First-principles data

r²SCAN+rVV10 run on bulk ZnF2 in P42/mnm, etch reaction ZnF2(s) + 2 CO(g) → ZnF2(CO)2(g) finished: overall ΔE per removed atom = 2.27 eV
r²SCAN+rVV10 run on (100) crystal plane of beta-phase ZrF₄, as a surface, reaction Zr* + 4 F* + 2 CH3OH(g) → Zr vacancy + ZrF2(OCH3)2(g) + 2 HF(g) at a top Zr atom (originally bonded to 6 F), 1.54 nm² surface cell (remark: this method missed its lab check on which materials etch) finished: overall ΔE per removed atom = 4.28 eV
ωB97M-V//r²SCAN+rVV10 run on 5-coordinated surface site of GaF₃ (011̄2), reaction Ga* + 3 F* + SiI4(g) → Ga vacancy + GaF2I(g) + SiFI3(g) at a top Ga atom (originally bonded to 5 F), 2.01 nm² surface cell (remark: r2SCAN+rVV10 missed its lab check on which materials etch) finished: overall ΔE per removed atom = 3.33 eV
rev-vdW-DF2//r²SCAN+rVV10 run on (100) surface of HfF₄ with one extra HfF₄ unit, reaction Hf* + 4 F* + Al(CH3)3(g) → HfF3(CH3)(g) + AlF(CH3)2(g) at the added Hf atom (originally bonded to 6 F), 1.52 nm² surface cell (remark: r2SCAN+rVV10 missed its lab check on which materials etch) finished: overall ΔE per removed atom = 1.49 eV
r²SCAN+rVV10 run on periodic bulk crystal of LaF₃ in P-3c1, etch reaction LaF3(s) + CH3CN(g) → LaF3(CH3CN)(g) finished: overall ΔE per removed atom = 3.68 eV
r²SCAN+rVV10 run on fluorine-terminated m-ZrO₂(1̄11) with a F surface density of 18.0 nm⁻², reaction Zr* + 4 F* + 2 HBr(g) → Zr vacancy + ZrF2Br2(g) + 2 HF(g) at a top Zr atom (originally bonded to already come out onto the surface, 6.4 Å from its site, and has 6 F), 1.33 nm² cell of a rebuilt version of the surface (remark: this method missed its lab check on which materials etch; the surface has many rebuilt forms, and lower ones may exist; the surface is metastable, as it has a lower form) finished: overall ΔE per removed atom = 2.89 eV
ωB97M-V//r²SCAN+rVV10 run on a-ZrF₄, reaction Zr* + 4 F* + 3 Al(CH3)3(g) → Zr vacancy + ZrF(CH3)3(g) + 3 AlF(CH3)2(g) at a top Zr atom (originally bonded to 6 F), 1.39 nm² surface cell (remark: r2SCAN+rVV10 missed its lab check on which materials etch; one site of one small amorphous model) finished: overall ΔE per removed atom = 3.91 eV
HSE06-D3(BJ)//r²SCAN+rVV10 run on (001) SnF₄, reaction Sn* + 4 F* + Hhfac(g) → Sn vacancy + SnF3(hfac)(g) + HF(g) at a top Sn atom (originally bonded to 6 F), 1.65 nm² surface cell (remark: r2SCAN+rVV10 missed its lab check on which materials etch) finished: overall ΔE per removed atom = 3.88 eV
RPBE//r²SCAN+rVV10 run on fluorinated monoclinic HfO2(-111), with 18.3 F per nm², reaction Hf* + 4 F* + CH3CN(g) → Hf vacancy + HfF4(CH3CN)(g) at a top Hf atom (originally bonded to already come out onto the surface, 6.3 Å from its site, and has 6 F), in a rebuilt form of the surface, 1.31 nm² cell (remark: not checked against measurements; the surface has many rebuilt forms, and lower ones may exist; the surface is metastable, as it has a lower form) finished: overall ΔE per removed atom = 0.54 eV
rev-vdW-DF2//r²SCAN+rVV10 run on fluorinated rutile SnO₂ (110) facet with 9.3 × 10¹⁴ F atoms/cm², reaction Sn* + 4 F* + 2 Hhfac(g) → Sn vacancy + SnF2(hfac)2(g) + 2 HF(g) at a top Sn atom (originally bonded to 5 O and 1 F), 1.29 nm² surface cell (remark: r2SCAN+rVV10 missed its lab check on which materials etch; sensitive to the slab's thickness) finished: overall ΔE per removed atom = 4.15 eV
RPBE//r²SCAN+rVV10 run on clean wurtzite ZnO(101̄0) surface, reaction Zn* + 2 HCl(g) + en(g) → Zn vacancy holding 2 H + ZnCl2(en)(g) (en = ethylenediamine) at a top Zn atom (originally bonded to 3 O), 1.34 nm² surface cell (remark: not checked against measurements) finished: overall ΔE per removed atom = -2.70 eV
HSE06-D3(BJ)//r²SCAN+rVV10 run on periodic bulk crystal of Y₂O₃ in Ia-3, etch reaction 1/2 Y2O3(s) + 3 HCl(g) + NH3(g) → YCl3(NH3)(g) + 1.5 H2O(g) (remark: only r2SCAN+rVV10 has a lab check's verdict) finished: overall ΔE per removed atom = -0.29 eV
HSE06-D3(BJ)//r²SCAN+rVV10 run on (111)-oriented bixbyite In₂O₃ with a clean surface, reaction In* + 3 CF3COOH(g) → In vacancy holding 3 H + In(CF3COO)3(g) at a top In atom (originally bonded to 5 O), 1.78 nm² surface cell (remark: r2SCAN+rVV10 missed its lab check on which materials etch) finished: overall ΔE per removed atom = -0.60 eV
rev-vdW-DF2//r²SCAN+rVV10 run on δ-ZnCl₂(100) surface, reaction Zn* + 2 Cl* + Hacac(g) → Zn vacancy + ZnCl(acac)(g) + HCl(g) at a top Zn atom (originally bonded to 4 Cl), 1.82 nm² surface cell (remark: r2SCAN+rVV10 missed its lab check on which materials etch) finished: overall ΔE per removed atom = 2.40 eV
ωB97M-V//r²SCAN+rVV10 run on periodic bulk crystal of YF₃ in Pnma, etch reaction YF3(s) + H2(g) → YHF2(g) + HF(g) (remark: only r2SCAN+rVV10 has a lab check's verdict) finished: overall ΔE per removed atom = 7.11 eV
RPBE//r²SCAN+rVV10 run on LiF(100), reaction Li* + F* + SiBr4(g) → Li vacancy + LiBr(g) + SiFBr3(g) at a top Li atom (originally bonded to 5 F), 1.18 nm² cell (remark: r2SCAN+rVV10 missed its lab check on which materials etch) finished: overall ΔE per removed atom = 2.37 eV
rev-vdW-DF2//r²SCAN+rVV10 run on sixfold-coordinated site on ScF₃(100), reaction Sc* + 3 F* + 2 Al(CH3)3(g) → Sc vacancy + ScF(CH3)2(g) + 2 AlF(CH3)2(g) at a top Sc atom (originally bonded to 6 F), 1.62 nm² surface cell (remark: r2SCAN+rVV10 missed its lab check on which materials etch; includes a rearrangement of the surface; the vacancy's form may be peculiar to r2SCAN+rVV10) finished: overall ΔE per removed atom = 5.42 eV
RPBE//r²SCAN+rVV10 run on α-AlF3(01-12) with one added AlF3 unit, reaction Al* + 3 F* + Al(CH3)3(g) → AlF2(CH3)(g) + AlF(CH3)2(g) at the added Al atom (originally bonded to 5 F), 1.92 nm² cell (remark: r2SCAN+rVV10 missed its lab check on which materials etch) finished: overall ΔE per removed atom = 1.39 eV
rev-vdW-DF2//r²SCAN+rVV10 run on periodic bulk crystal of CoO in Fm-3m, etch reaction CoO(s) + 2 Hacac(g) → Co(acac)2(g) + H2O(g) (remark: only r2SCAN+rVV10 has a lab check's verdict; another spin state is close in energy) finished: overall ΔE per removed atom = 0.10 eV
ωB97M-V//r²SCAN+rVV10 run on fluorinated β-Ga₂O₃ (010) surface with an F coverage of 11.6 nm⁻², reaction Ga* + 3 F* + 3 CH3OH(g) → Ga vacancy + Ga(OCH3)3(g) + 3 HF(g) at a top Ga atom (originally bonded to 3 F and 2 O), 1.37 nm² surface cell (remark: r2SCAN+rVV10 missed its lab check on which materials etch; the surface is metastable, as it has a lower form) finished: overall ΔE per removed atom = 5.70 eV
RPBE//r²SCAN+rVV10 run on periodic bulk crystal of La₂O₃ in P-3m1, etch reaction 1/2 La2O3(s) + 3 HCOOH(g) → La(HCOO)3(g) + 1.5 H2O(g) (remark: only r2SCAN+rVV10 has a lab check's verdict) finished: overall ΔE per removed atom = -0.63 eV
RPBE//r²SCAN+rVV10 run on LaCl3(10-10), reaction La* + 3 Cl* + 3 H2(g) → La vacancy + LaH3(g) + 3 HCl(g) at a top La atom (originally bonded to 8 Cl), 1.96 nm² cell (remark: r2SCAN+rVV10 missed its lab check on which materials etch) finished: overall ΔE per removed atom = 9.25 eV
rev-vdW-DF2//r²SCAN+rVV10 run on anatase TiO₂(101) fluorinated to 10.3 F per nm², reaction Ti* + 4 F* + 2 HCl(g) → Ti vacancy + TiF2Cl2(g) + 2 HF(g) at a top Ti atom (originally bonded to 4 O and 2 F), 1.16 nm² surface cell (remark: r2SCAN+rVV10 missed its lab check on which materials etch) finished: overall ΔE per removed atom = 3.34 eV
r²SCAN+rVV10 run on (101̄4) MgCl₂, reaction Mg* + 2 Cl* + HNMe2(g) → Mg vacancy + MgCl(NMe2)(g) + HCl(g) at a top Mg atom (originally bonded to 5 Cl), 1.56 nm² surface cell (remark: this method missed its lab check on which materials etch) finished: overall ΔE per removed atom = 5.03 eV
RPBE//r²SCAN+rVV10 run on periodic bulk crystal of CoCl₂ in R-3m, etch reaction CoCl2(s) + 2 C2H6(g) → Co(C2H5)2(g) + 2 HCl(g) (remark: only r2SCAN+rVV10 has a lab check's verdict; another spin state is close in energy) finished: overall ΔE per removed atom = 4.36 eV
ωB97M-V//r²SCAN+rVV10 run on a-Al₂O₃ surface, F surface density 7.2 nm⁻², reaction Al* + 3 F* + 2 HNMe2(g) → Al vacancy + AlF(NMe2)2(g) + 2 HF(g) at a top Al atom (originally bonded to 2 O and 2 F), 1.11 nm² surface cell (remark: r2SCAN+rVV10 missed its lab check on which materials etch; one patch of a glass that a learned potential made; the surface is metastable, as it has a lower form) finished: overall ΔE per removed atom = 5.11 eV
HSE06-D3(BJ)//r²SCAN+rVV10 run on bulk InF3 in R-3c, etch reaction InF3(s) + C2H6(g) → InF2(C2H5)(g) + HF(g) (remark: only r2SCAN+rVV10 has a lab check's verdict) finished: overall ΔE per removed atom = 3.66 eV
RPBE//r²SCAN+rVV10 run on bulk AgCl in Fm-3m, etch reaction AgCl(s) + CF3COOH(g) → Ag(CF3COO)(g) + HCl(g) (remark: only r2SCAN+rVV10 has a lab check's verdict) finished: overall ΔE per removed atom = 1.55 eV
rev-vdW-DF2//r²SCAN+rVV10 run on bulk NiCl2 in R-3m, etch reaction NiCl2(s) + CNCH3(g) → NiCl2(CNCH3)(g) (remark: only r2SCAN+rVV10 has a lab check's verdict; another spin state is close in energy) finished: overall ΔE per removed atom = 0.76 eV
rev-vdW-DF2//r²SCAN+rVV10 run on bulk MgO in Fm-3m, etch reaction MgO(s) + 2 CF3COOH(g) → Mg(CF3COO)2(g) + H2O(g) (remark: only r2SCAN+rVV10 has a lab check's verdict) finished: overall ΔE per removed atom = 0.79 eV
HSE06-D3(BJ)//r²SCAN+rVV10 run on (111)-oriented bixbyite Sc₂O₃ with a clean surface, reaction Sc* + 3 Hacac(g) → Sc vacancy holding 3 H + Sc(acac)3(g) at a top Sc atom (originally bonded to 5 O), 1.67 nm² surface cell (remark: r2SCAN+rVV10 missed its lab check on which materials etch; the last uptake includes an O atom's return to its site) finished: overall ΔE per removed atom = -1.27 eV